Calculated properties

## rhombohedral Bi2Te3 [R-3m]
optB86b-vdW results
ΔEf: -0.22 eV/atom
observed: formation enthalpy = -77.38 kJ/mol (273 K, metal solution calorimetry)

## Lu(BF4)F2 [I-4]
DFT (r2SCAN) results
ΔEf: -3.69 eV/atom

## W4Li2O13 [#5]
DFT (r2SCAN) results
ΔEf: -2.35 eV/atom

## Ba2P [R-3m]
optB86b-vdW results
ΔEf: -0.88 eV/atom

## Bi2SrBaLi2 [#164]
r²SCAN+rVV10 results
ΔEf: -1.02 eV/atom

## Pd2Sb [#225]
DFT (r2SCAN) results
ΔEf: -0.36 eV/atom

## lithium zinc phosphide [#186]
DFT (r2SCAN) results
ΔEf: -0.62 eV/atom

## Ag2Ca2SbAs [#156]
DFT (r2SCAN) results
ΔEf: -0.81 eV/atom